Compound & Space group & Case & Functional & Cell volume per atom [Å3/atom] \\
\hline
rhombohedral Ru$_{4}$Ge$_{3}$Sn & No. 146 & +0.8% biaxial strain parallel to (0001) & vdW-DF-cx & 15.4 \\